{"formula": "pair of neutral Rb and In atoms in vacuum", "case": "lowest-lying state found, taken as positive with the positive pole at In", "xc": "scalar-relativistic r2SCAN", "electric dipole moment μ(r = 1.3 Å) [D]": -6.71, "electric dipole moment μ(r = 1.4 Å) [D]": -7.07, "electric dipole moment μ(r = 1.5 Å) [D]": -7.31, "electric dipole moment μ(r = 1.6 Å) [D]": -7.46, "electric dipole moment μ(r = 1.8 Å) [D]": -7.56, "electric dipole moment μ(r = 2 Å) [D]": -7.56}
{"formula": "hydroxylated α-Al2O3(1-102) (4.1 terminal OH/nm², 4.1 bridging OH/nm²)", "case": "band of the O-H stretch of OH bonded to Al (5 modes per cell), 1.2 nm² supercell", "xc": "rev-vdW-DF2", "avg. bond length (stretching bonds) [angstrom]": 0.969}
{"formula": "gas-phase reaction Si(NHEt)(OMe)3 → Si(NH2)(OMe)3 + C2H4", "xc": "transition-state theory on PBE0-D3(BJ)", "remark": "not checked against measurements", "log10 k∞ (s⁻¹) at 200 °C": -19.5, "log10 k∞ (s⁻¹) at 300 °C": -13.8, "log10 k∞ (s⁻¹) at 400 °C": -9.7}
{"formula": "cubic boron nitride", "case": "B interstitial, defect charge of +3", "xc": "DFT-r2SCAN", "net Bader charge of one boron atom located 0.0 Å from the centre of the defect [e]": 2.26, "4-atom average of the N net atomic charge (Bader) at 1.5 Å from the defect center [e]": -2.23, "6-atom average of the B net atomic charge (Bader) at 2.0 Å from the defect center [e]": 2.21, "5-atom average of the N net atomic charge (Bader) at 3.0 Å from the defect center [e]": -2.20}